ordered CdS₀.₅Se₀.₅ in Pmm2, neutral cadmium monovacancy (site 6 of 6), 32-atom supercell, referenced to the pure elements by r²SCAN+rVV10 => defect formation enthalpy ΔHf 3.76 eV
La₅Ir₂Sn in Fmmm, neutral native tin interstitial, 32-atom supercell, referenced to the pure elements by DFT-r2SCAN => defect formation enthalpy ΔHf -0.16 eV
In₄NP₂As in Pmm2, neutral indium monovacancy (next to 2 As and 2 P), 32-atom supercell, referenced to the pure elements by r²SCAN+SOC (remark: doubtful: it includes the strain energy of another functional's geometry) => defect formation enthalpy ΔHf 3.84 eV
Pt₅AgSi in P4/mmm, neutral platinum monovacancy (11-fold site), 28-atom supercell, referenced to the pure elements by TM (remark: doubtful: it includes the strain energy of another functional's geometry) => defect formation enthalpy ΔHf 1.86 eV
Ca₃Cu₂Mn₂Sb₄ in P3̄m1, neutral native antimony interstitial, 33-atom supercell, referenced to the pure elements by BLYP (remark: doubtful: it includes the strain energy of another functional's geometry) => defect formation enthalpy ΔHf 2.61 eV
CrTiCN in P-1, neutral Ti vacancy (next to 2 C and 4 N), 32-atom cell, from the pure elements by DFT-PBEsol => defect formation enthalpy ΔHf 4.65 eV
RhPdNi₂Ge₂ in P4mm, neutral germanium monovacancy (next to 4 Ni, 1 Pd and 4 Rh), 24-atom supercell, referenced to the pure elements by DFT-r2SCAN => defect formation enthalpy ΔHf 3.60 eV
CeRu₄P₁₂ in Im3̄, neutral phosphorus monovacancy, 34-atom supercell, referenced to the pure elements by DFT-r2SCAN (remark: doubtful: it includes the strain energy of another functional's geometry) => defect formation enthalpy ΔHf 3.38 eV
In4AlPAs4 in Cm, neutral Al-on-In antisite (site 4 of 4), 30-atom cell, from the pure elements by DFT-PBEsol => defect formation enthalpy ΔHf -0.45 eV
Pd₃AuSn₂Sb₆ in R3̄, neutral palladium antisite on the tin site, 24-atom supercell, referenced to the pure elements by vdW-DF-cx (remark: doubtful: it includes the strain energy of another functional's geometry) => defect formation enthalpy ΔHf 0.77 eV
Ga₆AlAs₇ in C2, neutral interstitial fluorine, 56-atom supercell, referenced to the pure elements by optPBE-vdW (remark: doubtful: it includes the strain energy of another functional's geometry) => defect formation enthalpy ΔHf -2.36 eV
Ti5Pt3 in P63/mcm, neutral Ti vacancy (8-fold site), 32-atom cell, Ti-rich by SOGGA (remark: doubtful: it includes the strain energy of another functional's geometry) => defect formation enthalpy ΔHf 2.11 eV
ordered Ga₀.₃₇₅Al₀.₆₂₅As in Pmm2, neutral arsenic monovacancy (site 5 of 6), 64-atom supercell, referenced to the pure elements by PET-OMAD-S (machine-learned potential) => defect formation enthalpy ΔHf 3.25 eV
Zr3TaS8 in R-3m, neutral C interstitial, 24-atom cell, from the pure elements by TM (remark: doubtful: it includes the strain energy of another functional's geometry) => defect formation enthalpy ΔHf 2.16 eV
Zr4AgZn in P4/mmm, neutral Zn-on-Zr antisite (13-fold site), 24-atom cell, from the pure elements by r²SCAN+D3(BJ)-ATM+SOC (remark: doubtful: it includes the strain energy of another functional's geometry) => defect formation enthalpy ΔHf 0.22 eV
Zr₂Sn in Pnma, neutral tin antisite on the zirconium site (site 2 of 2), Zr-rich environment, 24 atoms per supercell by DFT-HSE06 (remark: doubtful: it includes the strain energy of another functional's geometry) => defect formation enthalpy ΔHf 2.25 eV
Sr₂Rh₄Sn₃Bi in P4̄m2, neutral tin monovacancy (4-fold site), 30-atom supercell, referenced to the pure elements by PET-MAD-S 1.6 (machine-learned potential) => defect formation enthalpy ΔHf 1.83 eV
MoFe₄Pt in F4̄3m, neutral molybdenum monovacancy, 24-atom supercell, referenced to the pure elements by PET-OMat-S (machine-learned potential) => defect formation enthalpy ΔHf 3.03 eV
La2Rh3AuGa4 in P-4m2, neutral La vacancy, 30-atom cell, from the pure elements by DFT-HSE06 (remark: doubtful: it includes the strain energy of another functional's geometry) => defect formation enthalpy ΔHf 3.99 eV
In₅AlAs₄Sb₂ in P3m1, neutral indium monovacancy (site 2 of 5), 36-atom supercell, referenced to the pure elements by DFT-PBEsol (remark: doubtful) => defect formation enthalpy ΔHf 3.14 eV
TaW₃Se₅Te₃ in Pm, neutral tantalum antisite on the tungsten site (next to 3 Se and 3 Te), 24-atom supercell, referenced to the pure elements by r²SCAN+rVV10 => defect formation enthalpy ΔHf -0.90 eV
montebrasite (LiHAlPO₅), neutral aluminum monovacancy (site 1 of 2), 36-atom supercell, referenced to the pure elements by MACE-MPA-0 (machine-learned potential) => defect formation enthalpy ΔHf 12.45 eV
GeSi₄C₄Sn in Cm, neutral carbon antisite on the silicon site (4-fold site), 30-atom supercell, referenced to the pure elements by DFT-PBEsol => defect formation enthalpy ΔHf 3.82 eV
Sn₆GeO₈ in P6₃mc, neutral oxygen monovacancy (site 4 of 4), 30-atom supercell, referenced to the pure elements by DFT-PBEsol => defect formation enthalpy ΔHf 3.37 eV
Ca₂ZrPt₃Ge₄ in P4̄m2, neutral platinum monovacancy (8-fold site), 30-atom supercell, referenced to the pure elements by r²SCAN+SOC => defect formation enthalpy ΔHf 2.68 eV
CdHgSTe in R3m, neutral tellurium monovacancy (next to 3 Cd and 1 Hg), 32-atom supercell, referenced to the pure elements by DFT (LDA) (remark: doubtful: it includes the strain energy of another functional's geometry) => defect formation enthalpy ΔHf 2.13 eV
Bi2SSe2, neutral Se vacancy (3-fold site) in a sheet, 35-atom cell, from the pure elements by DFT (LDA) (remark: doubtful: it includes the strain energy of another functional's geometry) => defect formation enthalpy ΔHf 1.44 eV
CaTlSbCl₆ in P312, neutral chlorine monovacancy, 27-atom supercell, referenced to the pure elements by DFT-r2SCAN => defect formation enthalpy ΔHf 2.89 eV
La6Ir2PtNi in R3, neutral H interstitial, 30-atom cell, from the pure elements by DFT-PBEsol => defect formation enthalpy ΔHf -0.68 eV
Y4Ag in I4/mmm, neutral Ag interstitial, 25-atom cell, Ag-rich by WC (remark: doubtful: it includes the strain energy of another functional's geometry) => defect formation enthalpy ΔHf 0.16 eV
RuCo₂Cu in P4/mmm, neutral ruthenium antisite on the copper site, 32-atom supercell, referenced to the pure elements by BEEF-vdW (remark: doubtful: it includes the strain energy of another functional's geometry) => defect formation enthalpy ΔHf 0.04 eV
ordered PbS₀.₇₅Se₀.₂₅ in R3̄m, neutral selenium antisite on the sulfur site (site 2 of 2), 32-atom supercell, referenced to the pure elements by DFT (LDA) (remark: doubtful: it includes the strain energy of another functional's geometry) => defect formation enthalpy ΔHf 0.08 eV